Relaxed structures from a DFT study of an O vacancy near the interface of Al2O3 on As-terminated In0.5Ga0.5As(001)

They can include metastable forms and reference structures, such as a clean host or a free molecule. Learned potentials proposed many of the starting structures, and made any amorphous part.

A periodic cell (Al58As56Ga24H4In24O80, charge -2), relaxed in r2SCAN:
246
Lattice="11.849 0 0 0 11.7451 0 -0.5169 -0.4714 31.2563" pbc="T T T"
As 7.976 2.084 0.194
As 0.932 0.762 0.267
As 4.195 4.784 0.271
As 8.136 7.764 0.273
As 10.786 4.998 0.446
H 5.302 5.819 0.389
As 0.803 6.668 0.533
As 9.636 9.724 0.638
As 3.504 9.413 0.678
In 0.029 2.845 1.554
In 5.845 8.786 1.563
Ga 2.703 11.547 1.618
Ga 8.575 0.073 1.71
In 5.801 3.024 1.676
Ga 9.065 6.034 1.884
In 11.74 8.721 1.931
Ga 2.706 5.822 1.95
As 4.18 1.39 3.012
As 10.14 1.472 3.088
As 7.469 4.489 3.117
As 4.265 7.288 3.223
As 7.316 10.257 3.203
As 1.486 4.2 3.307
As 1.463 10.231 3.339
As 10.199 7.37 3.544
In 5.729 0.009 4.643
Ga 8.767 2.909 4.582
In 11.654 -0.005 4.674
Ga 2.926 2.814 4.679
In 5.81 5.808 4.704
Ga 2.881 8.739 4.704
In -0.055 5.727 4.795
Ga 8.716 8.853 4.776
As 1.495 1.401 6.135
As 7.392 1.457 6.083
As 4.25 4.298 6.16
As 10.092 4.314 6.168
As 1.528 7.278 6.177
As 7.361 7.331 6.175
As 4.204 10.254 6.159
As 10.11 10.288 6.199
Ga 2.837 -0.05 7.634
Ga 8.746 0.016 7.608
In -0.095 2.881 7.62
Ga 2.882 5.799 7.604
Ga 8.75 5.853 7.61
In -0.108 8.767 7.617
In 5.845 2.879 7.655
In 5.795 8.806 7.668
As 4.216 1.42 9.096
As 10.134 1.431 9.074
As 1.496 4.38 9.067
As 7.404 4.401 9.102
As 4.207 7.274 9.074
As 10.118 7.312 9.075
As 1.478 10.24 9.096
As 7.414 10.296 9.091
Ga 2.855 2.917 10.544
Ga 8.801 2.93 10.529
In -0.135 5.827 10.537
Ga 2.841 8.732 10.537
In -0.121 -0.027 10.569
In 5.843 0.005 10.604
In 5.781 5.845 10.601
Ga 8.778 8.821 10.561
As 4.255 10.184 11.947
As 1.455 1.5 11.993
As 7.447 1.532 12.029
As 10.185 4.313 12.019
As 1.422 7.311 11.996
As 7.406 7.336 11.999
As 4.197 4.348 12.064
As 10.152 10.271 12.055
Ga 2.874 -0.042 13.293
Ga 8.783 5.813 13.387
Ga 8.85 0.108 13.503
Ga 2.727 5.798 13.463
In 5.857 8.81 13.546
In -0.095 2.902 13.632
In 5.87 2.958 13.597
In -0.106 8.79 13.557
As 4.19 1.357 14.784
As 4.066 7.326 14.804
As 1.502 10.416 14.834
As 10.048 7.256 14.888
As 7.486 10.41 14.892
As 7.446 4.544 15.007
As 1.463 4.385 15.127
As 10.211 1.443 15.177
Ga 2.929 8.987 16.241
Ga 8.869 8.925 16.331
In 5.679 -0.066 16.386
Ga 2.919 2.711 16.432
In 5.593 5.938 16.381
Ga 8.758 3.037 16.496
In -0.264 5.874 16.515
In 0.073 -0.051 16.715
As 4.755 3.82 17.542
As 0.853 8.074 17.47
As 6.672 8.087 17.484
H 8.453 0.417 17.735
As 7.351 1.466 17.78
As 4.738 9.698 17.831
As 2.225 0.844 17.94
As 10.754 9.582 17.932
As 10.059 4.533 18.244
H 1.216 7.811 18.918
Al 3.214 3.858 19.345
O 1.507 4.464 19.717
O 9.543 11.424 19.747
Al -0.097 3.62 19.834
O 6.87 5.906 19.772
O -0.099 1.842 19.901
Al 8.62 5.696 19.946
Al 6.897 7.83 19.896
O 6.881 9.59 20.227
O 4.518 0.348 20.309
Al 7.4 1.729 20.256
Al 1.484 0.999 20.369
O 8.754 7.469 20.387
Al 10.365 0.95 20.529
O 9.091 2.264 20.502
O 3.846 5.205 20.483
Al 8.277 10.624 20.543
Al 4.349 2.024 20.556
O 6.04 2.786 20.683
Al 5.583 10.822 20.677
Al 5.473 5.719 20.834
O 7.1 0.133 20.993
Al 2.174 5.634 21.063
O 5.462 7.489 21.091
O 0.729 11.341 21.121
O 11.102 3.769 21.53
O 2.641 7.375 21.471
O 8.692 4.934 21.566
O 0.451 6.213 21.608
Al 9.782 8.175 21.693
O 11.484 8.681 21.918
O 9.106 9.818 21.892
Al 9.272 3.29 21.958
Al 4.13 8.243 22.023
O 4.667 9.992 22.036
O 10.352 0.738 22.348
Al 2.377 2.636 22.301
Al 6.021 3.27 22.421
O 1.924 4.385 22.41
O 6.187 5.09 22.379
Al 1.081 7.683 22.41
Al 0.523 10.22 22.378
O 4.251 2.571 22.481
O 7.698 2.517 22.6
Al 0.183 4.808 22.61
Al 7.84 5.852 22.892
O 9.225 7.086 22.994
O 1.852 9.293 23.051
Al 9.662 10.857 23.199
Al 11.192 1.811 23.5
O 1.068 2.225 23.613
O 9.986 3.082 23.628
Al 4.713 10.95 23.596
O 5.798 0.708 23.734
O 4.088 7.686 23.746
O 11.33 10.682 23.819
O 8.353 -0.065 23.99
Al 7.392 1.424 23.957
O 3.44 0.476 24.145
O 1.279 7.142 24.116
O 7.043 7.07 24.211
O 6.024 3.115 24.283
O -0.401 5.093 24.299
Al 4.531 1.941 24.382
O 8.222 4.855 24.374
O 6.053 9.975 24.41
Al 8.762 7.641 24.63
Al 2.542 8.488 24.566
O 8.989 9.359 24.57
O 3.249 3.268 24.808
Al 5.38 7.168 24.807
Al 9.884 4.356 24.877
O 3.676 9.929 24.867
Al 7.655 10.378 24.995
Al 6.629 4.547 25.099
O 11.144 1.349 25.21
Al 1.68 2.512 25.271
O 5.131 5.472 25.32
Al 0.848 5.905 25.346
Al -0.33 11.357 25.441
Al 2.911 -0.338 25.676
O 7.914 1.64 25.721
Al 3.659 4.593 25.889
O 9.563 6.839 25.938
O 2.507 5.854 26.017
Al 5.234 9.815 26.016
O 1.219 10.736 25.96
O 2.366 1.26 26.331
O 4.929 1.86 26.268
O 0.921 3.693 26.289
O 2.161 8.414 26.33
Al 9.655 1.567 26.387
O 9.791 3.482 26.391
O 5.267 8.052 26.353
O 10.113 -0.283 26.535
O 7.031 10.22 26.636
Al 6.565 2.226 26.706
O 6.77 4.003 26.748
O 0.306 6.582 26.911
O 4.303 11.05 26.911
Al 10.604 7.393 27.227
O 11.12 9.089 27.341
Al 1.076 9.507 27.365
Al 3.51 1.972 27.53
O 3.517 3.794 27.519
Al 2.11 6.956 27.481
Al 1.036 3.578 28.037
Al 10.534 10.65 28.046
Al 5.165 7.548 28.076
O 9.407 1.823 28.218
Al 9.634 3.619 28.177
Al 6.716 4.745 28.348
O 3.776 6.47 28.309
Al 7.608 9.965 28.303
O 6.907 1.935 28.383
O 6.542 6.485 28.444
O 8.305 8.399 28.402
O 0.373 11.035 28.429
O 1.803 2.062 28.647
O 11.266 3.995 28.703
O 1.744 8.392 28.682
Al 4.696 11.164 28.663
O 8.425 4.806 28.768
O 1.623 5.149 28.817
O 10.29 6.655 28.835
O 4.657 9.087 28.814
O 8.997 11.004 28.841
O 4.425 1.275 28.924
Al 3.541 4.829 29.029
O 6.472 11.117 29.049
Al 8.066 0.785 29.139
Al 8.393 6.78 29.082
O 2.912 10.983 29.2
Al 1.487 0.396 29.344
O 5.42 3.997 29.262
Al -0.195 5.591 29.456
Al 3.019 9.224 29.601
Al 5.694 2.257 29.661
H 9.579 9.395 30.472

A periodic cell (Al58As56Ga24H4In24O80, charge -2), relaxed in r2SCAN:
246
Lattice="11.849 0 0 0 11.7451 0 -0.5169 -0.4714 31.2563" pbc="T T T"
As 7.971 2.092 0.18
As 0.938 0.779 0.279
As 4.21 4.802 0.279
As 8.145 7.782 0.273
As 10.84 5.053 0.447
H 5.315 5.843 0.36
As 0.854 6.731 0.523
As 9.652 9.742 0.634
As 3.522 9.449 0.695
In 0.059 2.88 1.546
In 5.867 8.814 1.56
Ga 2.724 11.585 1.622
Ga 8.591 0.1 1.699
In 5.823 3.059 1.676
Ga 9.089 6.074 1.878
In 11.765 8.761 1.932
Ga 2.731 5.865 1.951
As 4.201 1.429 3.015
As 10.157 1.511 3.074
As 7.497 4.524 3.111
As 4.289 7.325 3.226
As 7.335 10.292 3.198
As 1.508 4.241 3.302
As 1.483 10.273 3.344
As 10.223 7.406 3.541
In 5.753 0.048 4.64
Ga 8.791 2.947 4.577
In 11.672 0.045 4.666
Ga 2.948 2.859 4.675
In 5.838 5.847 4.699
Ga 2.905 8.78 4.703
In -0.031 5.766 4.793
Ga 8.739 8.895 4.769
As 1.51 1.455 6.13
As 7.413 1.5 6.079
As 4.27 4.345 6.156
As 10.113 4.356 6.165
As 1.55 7.321 6.175
As 7.382 7.376 6.17
As 4.226 10.298 6.158
As 10.129 10.336 6.191
Ga 2.853 0.004 7.619
Ga 8.768 0.063 7.605
In -0.073 2.934 7.625
In 5.866 2.926 7.647
Ga 2.905 5.849 7.604
Ga 8.773 5.902 7.6
In -0.086 8.818 7.606
In 5.819 8.851 7.667
As 4.226 1.476 9.083
As 10.156 1.48 9.073
As 1.514 4.44 9.074
As 7.425 4.453 9.089
As 4.228 7.326 9.077
As 10.139 7.367 9.064
As 1.496 10.298 9.082
As 7.435 10.346 9.091
Ga 2.875 2.972 10.541
Ga 8.822 2.988 10.517
In -0.113 5.901 10.54
Ga 2.86 8.801 10.522
In -0.097 0.024 10.569
In 5.847 0.058 10.585
In 5.806 5.89 10.596
Ga 8.807 8.873 10.557
As 4.267 10.243 11.946
As 1.477 1.553 11.993
As 7.445 1.592 11.998
As 10.203 4.378 12.006
As 1.428 7.416 11.993
As 7.43 7.389 11.99
As 4.214 4.404 12.061
As 10.178 10.322 12.06
Ga 2.895 0.018 13.301
Ga 2.739 5.891 13.42
Ga 8.807 5.876 13.386
Ga 8.845 0.171 13.458
In 5.878 8.862 13.529
In -0.079 2.968 13.616
In 5.89 3.01 13.594
In -0.078 8.878 13.611
As 4.235 1.386 14.797
As 4.091 7.386 14.79
As 10.083 7.298 14.909
As 7.52 10.445 14.868
As 1.551 10.512 14.904
As 7.46 4.605 14.991
As 10.176 1.511 15.107
As 1.487 4.492 15.06
Ga 2.982 2.872 16.312
Ga 2.958 9.004 16.262
Ga 8.91 8.984 16.332
In 5.748 -0.044 16.378
In 5.618 5.995 16.37
Ga 8.772 3.103 16.485
In -0.25 5.883 16.552
In 0.001 0.068 16.676
As 0.875 8.112 17.475
As 6.716 8.123 17.497
As 4.769 3.901 17.551
H 8.487 0.478 17.735
As 7.371 1.512 17.765
As 4.795 9.715 17.84
As 10.798 9.655 17.937
As 1.585 1.735 17.959
As 10.081 4.486 18.245
H 1.242 7.886 18.926
Al 3.179 3.878 19.332
Al 0.016 3.438 19.713
O 1.507 4.513 19.745
O 6.856 5.89 19.775
O 9.463 11.338 19.766
Al 8.615 5.671 19.931
Al 6.877 7.796 19.919
O -0.146 1.675 20.121
Al 7.346 1.695 20.246
O 4.43 0.325 20.262
O 6.819 9.542 20.268
O 8.749 7.443 20.381
Al 1.489 0.923 20.465
Al 4.302 2.01 20.531
O 9.042 2.198 20.496
O 3.836 5.179 20.519
Al 10.252 0.863 20.575
Al 8.199 10.571 20.597
Al 5.496 10.788 20.639
O 5.999 2.757 20.675
Al 5.462 5.687 20.848
O 7.014 0.102 20.971
Al 2.153 5.618 21.087
O 5.442 7.454 21.114
O 0.906 11.2 21.176
O 11.09 3.735 21.437
O 8.68 4.905 21.549
O 2.616 7.351 21.499
O 0.424 6.195 21.634
Al 9.768 8.131 21.702
Al 9.282 3.266 21.906
O 9.059 9.756 21.92
Al 4.105 8.207 22.045
O 11.46 8.646 21.966
O 4.614 9.968 22.033
Al 2.377 2.623 22.319
O 10.334 0.606 22.369
Al 6.005 3.23 22.418
O 1.893 4.35 22.424
O 6.184 5.049 22.384
Al 0.527 10.156 22.442
O 4.236 2.535 22.484
Al 1.057 7.629 22.465
O 7.683 2.482 22.585
Al 0.137 4.752 22.561
Al 7.835 5.804 22.891
O 9.203 7.045 23.001
O 1.83 9.219 23.125
Al 9.638 10.747 23.257
Al 11.181 1.723 23.479
O 1.056 2.16 23.599
O 9.991 3.012 23.572
Al 4.69 10.907 23.601
O 5.781 0.666 23.739
O 4.08 7.644 23.767
Al 7.38 1.384 23.943
O 11.32 10.618 23.869
O 8.328 -0.113 23.992
O 3.425 0.435 24.153
O 7.033 7.011 24.233
O 1.272 7.062 24.158
O 6.012 3.076 24.283
O 11.422 5.03 24.274
Al 4.517 1.901 24.382
O 8.224 4.797 24.361
O 6.027 9.925 24.412
Al 8.743 7.601 24.638
Al 2.531 8.415 24.607
O 8.963 9.326 24.575
O 3.229 3.234 24.799
Al 9.88 4.271 24.834
Al 5.37 7.125 24.824
O 3.656 9.885 24.888
Al 7.619 10.344 25.003
Al 6.625 4.513 25.09
O 11.137 1.311 25.209
Al 1.656 2.48 25.257
O 5.121 5.428 25.327
Al 0.837 5.793 25.364
Al -0.334 11.322 25.47
Al 2.895 -0.375 25.686
O 7.901 1.605 25.71
Al 3.65 4.552 25.891
O 2.507 5.818 26.04
O 9.531 6.828 25.961
Al 5.205 9.777 26.024
O 1.211 10.706 25.999
O 2.342 1.236 26.323
O 4.908 1.835 26.268
O 0.912 3.698 26.259
Al 9.638 1.525 26.382
O 9.785 3.432 26.366
O 5.255 8.015 26.366
O 2.148 8.376 26.366
O 10.097 -0.316 26.545
O 7.001 10.197 26.644
Al 6.55 2.195 26.69
O 6.77 3.971 26.742
O 0.29 6.524 26.914
O 4.287 11.027 26.916
Al 10.602 7.354 27.226
O 11.107 9.053 27.349
Al 1.062 9.472 27.392
Al 3.487 1.939 27.528
O 3.491 3.758 27.523
Al 2.087 6.911 27.498
Al 1.023 3.563 28.022
Al 9.618 3.594 28.149
Al 5.147 7.516 28.089
Al 10.505 10.608 28.055
O 9.389 1.801 28.211
Al 6.706 4.713 28.343
O 3.762 6.438 28.328
Al 7.572 9.947 28.315
O 6.884 1.893 28.366
O 8.271 8.386 28.418
O 6.529 6.453 28.454
O 0.336 11.002 28.454
O 1.769 2.036 28.63
O 11.247 3.971 28.678
O 1.716 8.351 28.711
Al 4.669 11.135 28.669
O 8.415 4.774 28.762
O 1.608 5.116 28.826
O 10.269 6.634 28.84
O 4.632 9.057 28.819
O 8.968 10.985 28.842
O 4.395 1.247 28.929
Al 3.526 4.796 29.032
Al 8.059 0.773 29.135
Al 8.377 6.762 29.075
O 6.438 11.089 29.067
O 2.877 10.951 29.187
Al 1.459 0.373 29.34
O 5.407 3.961 29.251
Al -0.234 5.554 29.474
Al 5.679 2.222 29.648
Al 2.996 9.196 29.609
H 9.598 9.401 30.468

A periodic cell (Al58As56Ga24H4In24O80, charge +1, net moment 1 μB), relaxed in HSE06:
246
Lattice="11.849 0 0 0 11.7451 0 -0.5169 -0.4714 31.2563" pbc="T T T"
As 0.911 0.718 0.232
As 7.96 2.06 0.248
As 4.16 4.719 0.225
As 8.119 7.746 0.269
As 10.668 4.852 0.409
H 5.266 5.748 0.404
As 0.677 6.515 0.51
As 3.455 9.333 0.649
As 9.601 9.692 0.645
In 5.794 8.732 1.549
In 11.814 2.762 1.554
Ga 2.655 11.471 1.599
In 5.728 2.938 1.689
Ga 8.531 0.003 1.751
Ga 2.635 5.733 1.906
Ga 9.012 5.945 1.863
In 11.697 8.624 1.885
As 4.114 1.31 3.01
As 10.097 1.396 3.101
As 7.394 4.418 3.106
As 4.202 7.206 3.179
As 7.252 10.18 3.203
As 1.419 4.127 3.287
As 1.401 10.143 3.303
As 10.147 7.297 3.511
In 5.665 -0.069 4.634
Ga 8.704 2.841 4.569
Ga 2.856 2.74 4.665
In 5.73 5.732 4.679
Ga 2.82 8.653 4.67
In 11.599 11.637 4.657
In 11.731 5.657 4.766
Ga 8.659 8.768 4.758
As 1.423 1.316 6.117
As 7.329 1.377 6.071
As 4.14 10.169 6.139
As 4.182 4.224 6.15
As 10.037 4.246 6.152
As 1.46 7.199 6.159
As 7.291 7.244 6.152
As 10.051 10.203 6.19
Ga 8.681 -0.066 7.589
In 5.778 2.797 7.625
In 11.688 2.8 7.588
Ga 2.81 5.723 7.588
Ga 8.686 5.775 7.583
In 5.732 8.721 7.634
In 11.678 8.681 7.591
Ga 2.769 11.613 7.604
As 4.153 1.336 9.076
As 10.074 1.355 9.06
As 1.42 4.294 9.059
As 7.333 4.319 9.079
As 4.147 7.2 9.063
As 10.056 7.233 9.063
As 1.411 10.156 9.078
As 7.343 10.205 9.078
In 11.662 -0.113 10.528
Ga 2.797 2.836 10.511
Ga 8.729 2.851 10.492
In 11.64 5.744 10.511
Ga 2.778 8.661 10.509
Ga 8.71 8.733 10.536
In 5.756 -0.099 10.565
In 5.718 5.759 10.562
As 1.395 1.408 11.968
As 7.352 1.442 11.988
As 10.092 4.248 12.01
As 1.363 7.226 11.976
As 7.318 7.255 11.991
As 4.19 10.093 11.967
As 10.096 10.187 12.037
As 4.144 4.267 12.053
Ga 2.806 -0.114 13.277
Ga 8.743 0.009 13.421
Ga 2.69 5.74 13.422
Ga 8.684 5.743 13.372
In -0.158 2.827 13.542
In -0.175 8.684 13.512
In 5.769 8.692 13.55
In 5.815 2.874 13.554
As 4.165 1.251 14.798
As 1.481 10.276 14.826
As 4.025 7.184 14.885
As 9.987 7.161 14.874
As 7.422 10.302 14.866
As 7.354 4.458 15.03
As 10.085 1.407 15.059
As 1.363 4.345 15.055
Ga 2.879 2.768 16.242
Ga 8.789 8.808 16.288
Ga 2.884 8.865 16.288
In 5.689 -0.172 16.379
In -0.249 11.477 16.429
Ga 8.709 2.973 16.48
In 5.56 5.81 16.483
In 11.522 5.811 16.505
As 0.76 8.007 17.488
As 6.609 8.011 17.515
As 1.744 1.002 17.618
As 4.655 3.621 17.641
H 8.465 0.371 17.754
As 7.346 1.399 17.782
As 10.658 9.5 17.899
As 4.726 9.616 17.868
As 10.053 4.477 18.274
H 1.07 7.742 18.946
Al 3.126 3.901 19.402
O 9.588 -0.265 19.768
O 1.493 4.533 19.793
O 6.909 5.896 19.817
Al -0.096 3.666 19.896
Al 6.931 7.837 19.92
O 0.052 1.873 19.982
Al 8.662 5.7 19.984
Al 1.636 0.932 20.063
Al 7.448 1.743 20.232
O 6.924 9.605 20.206
O 4.431 0.335 20.309
O 8.794 7.478 20.387
Al 10.412 1.012 20.521
O 9.146 2.304 20.534
O 3.862 5.167 20.526
Al 8.304 10.662 20.54
Al 5.581 10.817 20.611
Al 4.377 1.987 20.682
O 6.044 2.753 20.703
O 7.08 0.154 20.935
Al 5.505 5.734 20.868
Al 2.181 5.784 21.038
O 5.474 7.497 21.094
O 1.158 -0.258 21.207
O 2.654 7.477 21.4
O 11.19 3.791 21.617
O 8.768 4.939 21.608
O 0.423 6.325 21.567
Al 9.832 8.224 21.671
O -0.31 8.825 21.841
O 9.132 9.855 21.882
Al 9.333 3.295 22.026
Al 4.15 8.291 22.016
O 4.718 10.02 22.015
O 10.549 0.721 22.291
Al 6.122 3.284 22.442
O 6.246 5.089 22.389
Al 1.097 7.796 22.369
Al 0.637 10.334 22.362
O 4.311 2.66 22.452
O 2.026 4.767 22.537
O 7.765 2.527 22.619
Al 0.212 4.957 22.637
Al 7.917 5.858 22.927
Al 2.746 3.275 22.986
O 9.261 7.14 22.985
O 1.93 9.348 23.022
Al 9.728 10.804 23.243
Al 11.424 1.856 23.342
O 1.258 2.444 23.372
Al 4.778 10.951 23.586
O 5.878 0.73 23.738
O 10.082 2.974 23.684
O 4.107 7.69 23.719
O 11.406 10.67 23.815
O 8.461 -0.002 24.001
Al 7.464 1.459 24.003
O 1.238 7.25 24.071
O 3.536 0.488 24.155
O 7.082 7.022 24.23
O 6.077 3.124 24.292
O -0.397 5.131 24.321
O 8.3 4.816 24.388
O 6.119 9.993 24.376
Al 4.648 1.884 24.499
O 9.035 9.414 24.52
Al 8.794 7.689 24.623
Al 2.576 8.53 24.557
O 3.262 3.276 24.714
Al 5.392 7.156 24.793
Al 9.951 4.272 24.91
O 3.756 9.933 24.853
O -0.032 1.342 25.001
Al 7.7 10.429 24.96
Al 6.663 4.586 25.106
Al 1.494 2.321 25.286
O 5.111 5.455 25.285
Al 0.806 6.075 25.326
Al -0.141 -0.343 25.395
Al 3.019 -0.344 25.697
O 7.89 1.64 25.797
Al 3.617 4.606 25.886
O 9.579 6.942 25.943
O 1.35 10.701 25.938
O 2.453 5.852 25.957
Al 5.316 9.813 25.998
O 2.465 1.252 26.322
O 4.952 1.925 26.298
O 0.965 3.619 26.289
O 5.327 8.057 26.322
O 2.215 8.389 26.309
O 10.315 0.006 26.478
O 9.854 3.421 26.45
Al 9.518 1.633 26.603
O 7.107 10.22 26.594
Al 6.565 2.292 26.786
O 6.806 4.055 26.755
O 0.285 6.681 26.909
O 4.414 11.065 26.889
Al 10.571 7.518 27.25
O 11.14 9.216 27.261
Al 1.13 9.51 27.342
O 3.513 3.816 27.495
Al 2.13 6.942 27.487
Al 3.497 1.996 27.579
Al 1.102 3.619 28.021
Al 10.628 10.789 27.99
Al 5.2 7.579 28.057
O 3.83 6.481 28.244
Al 9.689 3.67 28.309
Al 7.695 9.976 28.256
O 9.379 1.894 28.368
O 6.909 1.979 28.442
Al 6.755 4.811 28.355
O 6.584 6.545 28.437
O 8.413 8.422 28.355
O 0.466 11.085 28.378
O 1.859 2.092 28.648
O 11.345 4.063 28.705
O 1.672 5.259 28.723
O 1.779 8.411 28.655
O 9.051 11.075 28.715
Al 4.755 11.174 28.656
O 8.461 4.876 28.759
O 10.334 6.72 28.837
O 4.7 9.115 28.791
O 4.465 1.293 28.924
Al 3.615 4.861 29.009
O 6.552 11.124 29.016
Al 8.437 6.828 29.106
Al 8.002 0.759 29.219
O 5.435 4.056 29.231
O 2.978 11.002 29.189
Al 1.549 0.413 29.363
Al -0.106 5.693 29.374
Al 3.056 9.241 29.59
Al 5.682 2.316 29.714
H 9.501 9.43 30.473

A periodic cell (Al58As56Ga24H4In24O80), relaxed in HSE06:
246
Lattice="11.849 0 0 0 11.7451 0 -0.5169 -0.4714 31.2563" pbc="T T T"
As 0.916 0.724 0.232
As 7.956 2.065 0.239
As 4.158 4.72 0.219
As 8.121 7.747 0.27
As 10.669 4.851 0.407
H 5.264 5.748 0.399
As 0.677 6.516 0.505
As 3.457 9.335 0.644
As 9.603 9.695 0.643
In 11.816 2.764 1.559
In 5.795 8.732 1.55
Ga 2.658 11.471 1.599
Ga 8.533 0.006 1.747
In 5.73 2.939 1.685
Ga 2.635 5.732 1.905
Ga 9.014 5.943 1.862
In 11.698 8.623 1.886
As 4.12 1.307 3.007
As 10.1 1.395 3.101
As 7.396 4.417 3.103
As 4.205 7.204 3.178
As 7.257 10.18 3.201
As 1.425 4.126 3.289
As 1.404 10.141 3.301
As 10.151 7.293 3.51
In 5.67 -0.071 4.638
Ga 8.707 2.839 4.573
Ga 2.861 2.734 4.669
In 5.734 5.729 4.683
Ga 2.823 8.65 4.673
In 11.604 11.633 4.661
In 11.735 5.655 4.772
Ga 8.664 8.763 4.762
As 1.432 1.307 6.119
As 7.334 1.375 6.072
As 4.19 4.216 6.149
As 4.146 10.165 6.138
As 10.043 4.24 6.152
As 1.466 7.196 6.16
As 7.297 7.239 6.154
As 10.058 10.195 6.191
Ga 8.688 -0.072 7.593
In 5.783 2.791 7.636
In 11.693 2.79 7.591
Ga 2.816 5.715 7.591
Ga 8.691 5.767 7.593
In 5.736 8.717 7.639
In 11.684 8.675 7.604
Ga 2.778 11.604 7.618
As 4.164 1.327 9.085
As 10.082 1.346 9.059
As 1.427 4.282 9.053
As 7.341 4.31 9.087
As 4.154 7.19 9.059
As 10.064 7.222 9.068
As 1.419 10.145 9.088
As 7.349 10.2 9.074
In 11.67 -0.118 10.542
Ga 2.8 2.827 10.521
Ga 8.74 2.839 10.507
In 11.648 5.724 10.52
Ga 2.786 8.638 10.524
Ga 8.713 8.727 10.542
In 5.777 -0.104 10.583
In 5.723 5.756 10.572
As 1.397 1.406 11.975
As 7.381 1.43 12.006
As 10.106 4.231 12.021
As 1.375 7.19 11.98
As 7.329 7.247 11.994
As 4.205 10.079 11.957
As 10.098 10.179 12.034
As 4.15 4.261 12.05
Ga 2.819 -0.13 13.273
Ga 8.692 5.729 13.384
Ga 8.778 0.004 13.464
Ga 2.692 5.705 13.46
In -0.172 8.663 13.495
In -0.15 2.818 13.582
In 5.822 2.867 13.554
In 5.78 8.687 13.558
As 4.157 1.27 14.77
As 1.454 10.262 14.776
As 4.028 7.186 14.879
As 9.993 7.157 14.872
As 7.428 10.299 14.877
As 7.357 4.45 15.031
As 10.139 1.375 15.123
As 1.392 4.291 15.111
Ga 8.805 8.812 16.3
Ga 2.877 8.899 16.259
In 5.651 -0.163 16.353
Ga 2.839 2.623 16.368
In -0.07 -0.211 16.537
Ga 8.72 2.963 16.474
In 5.543 5.801 16.487
In 11.545 5.808 16.492
As 0.774 8.011 17.47
As 6.606 8.008 17.504
As 4.641 3.629 17.641
H 8.436 0.359 17.744
As 2.176 0.584 17.675
As 7.325 1.396 17.761
As 4.71 9.635 17.845
As 10.681 9.51 17.886
As 10.052 4.495 18.269
H 1.102 7.733 18.923
Al 3.142 3.872 19.442
O 9.582 -0.268 19.75
O 1.495 4.524 19.802
O 6.91 5.894 19.823
Al 1.477 0.835 19.933
O -0.013 1.872 19.936
Al -0.099 3.667 19.879
Al 6.925 7.837 19.906
Al 8.664 5.704 19.979
Al 7.42 1.742 20.202
O 6.919 9.605 20.205
O 4.473 0.351 20.368
O 8.787 7.482 20.392
Al 10.366 1.025 20.511
O 9.108 2.314 20.529
O 3.861 5.196 20.53
Al 8.304 10.659 20.523
Al 5.595 10.824 20.629
Al 4.369 2.005 20.689
O 6.051 2.768 20.72
O 7.101 0.156 20.942
Al 5.506 5.735 20.867
Al 2.18 5.788 21.027
O 5.477 7.498 21.098
O 1.062 -0.257 21.197
O 2.644 7.487 21.403
O 11.193 3.77 21.614
O 8.776 4.944 21.609
O 0.418 6.32 21.566
Al 9.818 8.23 21.673
O -0.325 8.813 21.85
O 9.127 9.866 21.88
Al 9.323 3.294 22.023
Al 4.15 8.289 22.009
O 4.719 10.013 22.022
O 10.503 0.742 22.29
O 6.25 5.096 22.399
Al 1.089 7.792 22.367
Al 0.607 10.324 22.358
O 4.341 2.646 22.507
Al 6.134 3.289 22.451
O 2.033 4.783 22.541
O 7.771 2.539 22.649
Al 0.216 4.945 22.627
Al 2.75 3.276 22.949
Al 7.919 5.86 22.922
O 9.245 7.149 22.989
O 1.909 9.358 23.024
Al 9.715 10.842 23.223
Al 11.422 1.872 23.314
O 1.256 2.458 23.349
Al 4.771 10.957 23.581
O 10.084 2.985 23.684
O 4.096 7.698 23.719
O 5.879 0.727 23.762
O 11.384 10.682 23.809
O 8.451 0.005 24.016
Al 7.459 1.468 24.017
O 3.527 0.495 24.148
O 1.234 7.258 24.073
O 7.07 7.013 24.25
O 6.087 3.133 24.312
O -0.397 5.138 24.313
O 8.306 4.829 24.39
O 6.107 9.986 24.374
Al 4.639 1.901 24.471
Al 2.566 8.541 24.55
O 9.02 9.415 24.525
Al 8.781 7.693 24.628
O 3.237 3.286 24.705
Al 5.378 7.163 24.792
Al 9.952 4.278 24.902
O 3.744 9.943 24.852
O -0.028 1.354 24.976
Al 7.687 10.428 24.955
Al 6.663 4.614 25.099
Al 1.496 2.34 25.262
O 5.097 5.462 25.283
Al 0.804 6.076 25.32
Al -0.147 -0.323 25.38
Al 3.008 -0.33 25.686
O 7.887 1.652 25.807
Al 3.606 4.609 25.873
O 1.337 10.713 25.933
O 2.45 5.864 25.959
O 9.569 6.951 25.951
Al 5.301 9.821 25.993
O 2.45 1.263 26.314
O 4.936 1.942 26.287
O 0.957 3.63 26.279
O 5.312 8.066 26.323
O 2.207 8.403 26.306
O 9.852 3.434 26.449
O 10.322 0.029 26.478
Al 9.513 1.648 26.603
O 7.092 10.229 26.592
Al 6.55 2.316 26.769
O 6.803 4.079 26.751
O 0.282 6.687 26.905
O 4.401 11.076 26.885
Al 10.572 7.525 27.245
O 11.133 9.226 27.261
Al 1.123 9.523 27.336
O 3.502 3.827 27.49
Al 2.126 6.956 27.479
Al 3.491 2.006 27.563
Al 1.097 3.627 28.01
Al 10.623 10.803 27.982
Al 5.193 7.59 28.056
O 3.822 6.495 28.248
Al 9.683 3.685 28.303
Al 7.685 9.992 28.251
O 9.371 1.91 28.369
O 6.897 1.996 28.427
Al 6.749 4.825 28.351
O 6.577 6.559 28.438
O 8.399 8.438 28.366
O 0.461 11.093 28.379
O 1.85 2.101 28.642
Al 4.747 11.188 28.649
O 11.34 4.074 28.699
O 1.667 5.266 28.721
O 1.773 8.423 28.651
O 9.043 11.091 28.703
O 8.455 4.89 28.759
O 10.331 6.732 28.835
O 4.696 9.128 28.79
O 4.455 1.306 28.916
Al 3.605 4.871 29.002
O 6.543 11.141 29.011
Al 8.431 6.84 29.104
Al 7.993 0.777 29.204
O 5.428 4.069 29.226
O 2.974 11.013 29.191
Al 1.544 0.425 29.358
Al -0.108 5.702 29.367
Al 3.051 9.252 29.586
Al 5.674 2.329 29.702
H 9.501 9.432 30.469
